1. InZnTi$_2$ [P4/mmm]: GGA-PBEsol net magnetic moment 0.0 μB/atom